Computed values

PtPdSe4 (space group P21/c), Pd_Pt×, 24-atom cell, from the pure elements
functional: PET-MAD-S 1.6 (machine-learned potential)
defect formation energy: 0.00 eV

fcc Pt, N_i×, 27-atom cell, from the pure elements
functional: optB86b-vdW
remark: doubtful: it includes the strain energy of another functional's geometry
defect formation energy: 2.42 eV

Pb2HfTiO6 (space group P4mm), neutral O vacancy (next to 2 Hf), 30-atom cell, from the pure elements
functional: GGA-PBEsol
defect formation energy: 5.20 eV

GeSiO4 (space group P21), F_i×, 24-atom cell, from the pure elements
functional: PBEsol+D3(BJ)
remark: doubtful: it includes the strain energy of another functional's geometry
defect formation energy: -0.05 eV

B5N3As2 (space group R3m), V_N× (site 3 of 3), 40-atom cell, from the pure elements
functional: GGA-PBE
remark: doubtful: it includes the strain energy of another functional's geometry
defect formation energy: 0.65 eV

InGaAlSb3 (space group Cm), Sb_i×, 36-atom cell, from the pure elements
functional: GGA-PBEsol
defect formation energy: 2.55 eV

Li2Si (space group R-3m), V_Si×, 24-atom cell, Si-rich
functional: revPBE
remark: doubtful: it includes the strain energy of another functional's geometry
defect formation energy: 1.03 eV

SiC4 (space group R3m), V_C× (site 7 of 8), 40-atom cell, Si-rich
functional: GGA-PBE
remark: doubtful
defect formation energy: 2.14 eV